{"compound": "silanol-terminated SiO2(101) in the α-cristobalite structure, α_OH = 4.9 OH/nm² (single silanols only)", "system": "reaction O-SiMe2(NMe2)* + H2O → O-SiMe2(OH)* + HNMe2 (co-reactant's ligand exchange; following O-H* + SiMe2(NMe2)2 → O-SiMe2(NMe2)* + HNMe2; the grafted Si is bonded to one O of the surface), 1.63 nm² slab cell", "method": "r²SCAN+rVV10", "remark": "this method missed its lab check on barriers; a higher saddle may lie on the way", "activation energy from the adsorbed state [eV]": 0.89, "apparent activation energy (TS relative to the separated reactants) [eV]": 0.14, "E_b,rev referenced to the adsorbed products [eV]": 0.60}
{"compound": "Si(100)-(2×1), with one F on each dimer atom", "system": "etch step (*Si)2(*SiF)SiF + HF(g) → (*Si)2SiF2 + *SiHF (HF breaking the Si-Si dimer bond; biaxially strained by +2%), 1.23 nm² cell", "method": "HSE06-D3(BJ)//r²SCAN+rVV10 with a ωB97M-V cluster correction", "remark": "r2SCAN+rVV10 missed its lab check on barriers", "activation energy from the adsorbed state [eV]": 1.51, "E(TS) − E(separated reactants) [eV]": 1.25, "reverse barrier [eV]": 2.98, "ΔE‡_overall (maximum of E_j − E_i with state j after state i) [eV]": 1.51}
{"compound": "am-HfO2 with 6.7 F per nm² of surface", "system": "ligand transfer F* + HCOOH → HCOO* + HF, which hands HCOO to a top Hf atom (originally bonded to 5 F and 1 O), lateral cell area of 1.19 nm²", "method": "rev-vdW-DF2//r²SCAN+rVV10", "remark": "r2SCAN+rVV10 missed its lab check on barriers; a lower path may exist; one patch of a glass that a learned potential made; the barrier may be largely the molecule's release from another site; the surface is metastable, as it has a lower form", "activation energy from the adsorbed state [eV]": 1.09, "energy of the transition state relative to the isolated reactants [eV]": -0.20, "reverse barrier height referenced to the adsorbed products [eV]": 0.41, "overall activation energy with desorption included, taken as the largest climb from any state to a later one [eV]": 1.24}
{"compound": "bare W(110) slab", "system": "reaction Mo(C6H6)2 → Mo(C6H6)* + C6H6* at a full inhibitor layer of acetic acid (bound by AcOH → C2H3O2* + ½ H2; 7.4 per nm²), lateral cell area: 1.48 nm²", "method": "r²SCAN+rVV10", "remark": "not checked against measurements; a surface atom is drawn up, over an unknown barrier; from a constrained structure, not a true saddle; includes a rearrangement of the surface; its electronic state is in doubt; the inhibitors move aside, over an unknown barrier", "activation barrier from the adsorbed state [eV]": 9.78}
{"compound": "2×1-reconstructed Si(001) with a single atomic layer of Ge at the surface, otherwise H-saturated", "system": "reaction AsHC(CH3)3* → AsH2* + CH2C(CH3)2(g) (β-hydride elimination; the group's β H atom goes to the As atom that bore the alkyl) at the two atoms of one dimer (Ge-AsHC(CH3)3 and Ge-H), 2.36 nm² slab cell", "method": "RPBE//r²SCAN+rVV10", "remark": "not checked against measurements; a lower path may exist; a structure isn't fully relaxed", "forward activation energy [eV]": 1.78, "E_b,rev referenced to the adsorbed products [eV]": 1.27}
{"compound": "(0001) surface of fluorinated α-Al2O3, 15.3 F atoms/nm²", "system": "ligand transfer F* + SiHCl(CH3)2 → H* + SiFCl(CH3)2, which hands H to a top Al atom (originally bonded to 3 O and 3 F), lateral cell area of 1.37 nm²", "method": "ωB97M-V//r²SCAN+rVV10", "remark": "r2SCAN+rVV10 missed its lab check on barriers", "activation energy from the adsorbed state [eV]": 2.93, "energy of the transition state relative to the isolated reactants [eV]": 2.61, "reverse barrier height referenced to the adsorbed products [eV]": 2.27, "overall activation energy with desorption included, taken as the largest climb from any state to a later one [eV]": 2.93}
{"compound": "β-Si3N4(0001) substrate with reactive-site densities of 6.0 NH2/nm² and 6.0 NH/nm²", "system": "reaction N-H* + Zr(NEtMe)4 → N-Zr(NEtMe)3* + HNEtMe (first ligand exchange), 1.50 nm² slab cell", "method": "ωB97M-V//r²SCAN+rVV10", "remark": "r2SCAN+rVV10 missed its lab check on barriers", "activation energy from the adsorbed state [eV]": 0.86, "apparent activation energy (TS relative to the separated reactants) [eV]": -0.16, "E_b,rev referenced to the adsorbed products [eV]": 0.52}